Calculated properties

Compound; Case; Method; Remark; log10 kf (kf in s⁻¹, ZPE-corrected) at 125 °C; log10 kf (kf in s⁻¹, ZPE-corrected) at 400 °C
threefold-coordinated Si atom (O_3≡Si•) near the interface of SiO2 on polar 4H-SiC faces; 4.6 Å into the amorphous SiO2 from interface 1, the Si face, (0001), of 4H-SiC against SiO2, total charge 0, reaction: Si-H + HCl → Si-Cl + H2; HSE06 + transition-state theory with a kT/h prefactor; "one path at one site in one model; an end point may not be fully relaxed; not checked against measurements"; -6.6; 1.6
SiO2/Si(001); Si dangling bond (backed by three Si, a model of the Pb1 centre) near the interface, 0.6 Å into the Si from interface 2, total charge 0, reaction: Si-H + HF → Si-F + H2; HISS + transition-state theory with a kT/h prefactor; "one path at one site in one model; not checked against measurements"; -7.8; 0.9